non-crystalline InGaZnO4, In atom (with a share of the trapped electrons; neighbours O at 2.13, 2.26, 2.32, 2.33 and 2.60 Å; nearest metal In at 2.93 Å; 2.01 Å from the defect) at an O vacancy with one H 4.2 Å away (charge -1; as H on metal; the missing O was bonded to 2 In, 1 Ga and 1 Zn; the metals nearest to the vacant site are In at 1.6 Å, In at 2.0 Å, Zn at 2.2 Å, Ga at 3.3 Å and Ga at 3.4 Å) by LAK ΔSCF on r2SCAN geometries (remark: not checked against measurements; a learned potential made the glass; metals trap two of the electrons, and in HSE06 such forms are almost never as stable as charge +1; without the cell's charged background, about 0.2 eV higher per unit of positive charge) -> In 3d BE shift vs. mean In BE of the defect-free film -0.57 eV
free-standing Hf0.5Zr0.5O2 slab (parent phase: tetragonal P42/nmc, orientation: (101), cation layers: 6), 3.6 x 3.6 x 5.2 Å reference cell for hkl, interleaved Hf and Zr planes, top and bottom surfaces each with 2 H2O adsorbed per 45 Å² cell by one-shot HSE06 on r2SCAN+rVV10 orbitals and geometries (remark: not checked against measurements; sensitive to the arrangement of H) -> change in ionization potential relative to the bare film (from the bulk VBM, averaged over both surfaces) -0.46 eV
the gas-phase protolysis Pt(CH3)3Cp + HCOOH → Pt(HCOO)(CH3)3 + CpH by ωB97X-D3(BJ) -> singlet TS entropy relative to isolated reactants (T = 298 K, p = 1 bar) -189.2 J/(mol K), ZPE correction to the singlet barrier height measured from the isolated reactants -8.7 kJ/mol
Si–N bond-breaking reaction between OH⁻ and Si(NH2)2-NH in the Si3N4 model ring Si(NH2)2NH(SiH2NH)3 under aqueous conditions, associative attack at 1 molar etchant, with 3 more water molecules included explicitly by ωB97M-V/C-PCM//B3LYP-D4 (remark: this method missed its lab check; ωB97M-V's Si-N barriers are far below those from measured etch rates) -> Gibbs free energy of activation ΔG‡ at 25 °C for the greatest climb from the reactants or any previously reached minimum 83.6 kJ/mol, log₁₀(k_TST/s⁻¹) per bond (25 °C, [etchant] = 1 M) -1.9
tin segregated at the Mo(110)∥Si-terminated 3C-SiC(111) coincidence interface, one impurity atom per 0.84 nm², near-coincidence match of 6:5 surface cells, in-plane rotation 19.5°, misfit accommodated by straining SiC 2.3% and 0.2% by DFT-PBEsol (remark: the same calculation in r2SCAN missed its lab check; an idealized interface, with no sites tried inside the SiC) -> solute-induced change in the work of separation per solute atom in the Rice-Wang model, solute on the Mo side after fracture (negative = embrittling) -2.46 eV
rhombohedral perovskite LaAlO3, point defect H_i, μ_tot(q = 0) = 1 μB, μ_tot(q = -1) = 0 μB by HISS (remark: one charge is never the lowest (negative U); one vibration describes it poorly; such values missed their lab check) -> Huang–Rhys factor in charge state 0, starting from the geometry of charge state -1 28, accepting-mode phonon energy ħΩ for charge state 0, along the 0/-1 configuration coordinate 49 meV, Huang–Rhys factor in charge state -1, starting from the geometry of charge state 0 44, accepting-mode phonon energy ħΩ for charge state -1, along the 0/-1 configuration coordinate 48 meV, luminescence band width at 0 K for capture of a hole by the defect with charge -1 0.49 eV
aqueous conversion of [Sn(C6H4O7)(H2O)]²⁻ (distorted seesaw, singlet, ligand bound by 1 alcohol O and 2 carboxyl O) to [Sn(C6H4O7)(H2O)]²⁻ (trigonal pyramidal, singlet, ligand bound by 1 alcohol O and 1 carboxyl O), ligand, in any protonation state: citrate by PBE0-D3(BJ)/SMD//B3LYP-D4 with no outer waters (remark: not checked against measurements) -> ΔG° at 25 °C 28.3 kJ/mol
bare m-WO3(001) surface, ligand transfer O* + Hacac → O-H* + acac*, which hands acac to a top W atom (originally bonded to 5 O), surface area of 1.08 nm² per cell by RPBE//r2SCAN+rVV10 (remark: not checked against measurements; its electronic state is in doubt; other bonds change too) -> ΔE_rxn (separated reactants → product) 4.08 eV
conversion of adsorbed Ru(C2H5)Cl3 and adsorbed hydrogen into adsorbed RuCl3 and adsorbed C2H6 on Al/Ru-terminated RuAl(110) by r2SCAN+rVV10//rev-vdW-DF2 (remark: the same calculation in rev-vdW-DF2 missed its lab check; the saddle is only one stage's, and another may be higher; DFT didn't follow the whole path; the slab's lower magnetic state isn't used) -> activation energy Ea (reference: reactants adsorbed separately) 1.01 eV
α-cristobalite SiO2(101) with 4.9 single silanols per nm², surface O atom (bonded to Si, and to Fe of the adsorbate; accepting an H bond from O; 0.5 Å below the adsorbate-free surface's top heavy atom) beside the adsorbed product of the step O-Fe(C5H5)* + O3 → O-Fe(C5H5O3)* (earlier: FeCp2 binds at O-H and loses Cp as CpH), coverage 0.61 per nm² by r2SCAN ΔSCF on r2SCAN+rVV10 geometries (remark: its lab check passed, but had no case like this; the product may have lower forms) -> initial-state term of ΔEB(O 1s) relative to the substrate line -1.02 eV
wurtzite AlN in P63mc, Ge_Al–S_N complex, charge -1, spin 1/2, about Cs symmetry, nucleus: N with 4 Al at 1.81 to 2.03 Å, 2.57 Å from the atom with the most spin by r2SCAN on HSE06 geometries -> e²Qq/h (¹⁴N) -0.96 MHz, net unpaired spin inside the atomic Voronoi polyhedron 0.024 electrons
aqueous oxidation of the Si-H bond of Si(OSiH3)2(SiH3)-H (a cluster model of silicon's native oxide) by H2O2 with F⁻, multi-step oxidation pathway, 3 extra explicit waters, 1 mol L⁻¹ pre-associated etchant by ωB97M-V/C-PCM//B3LYP-D4 (remark: this method missed its lab check; the change with temperature is unreliable) -> common logarithm of the transition-state theory (TST) rate per bond per second with 1 molar pre-associated etchant at 80 °C -1.3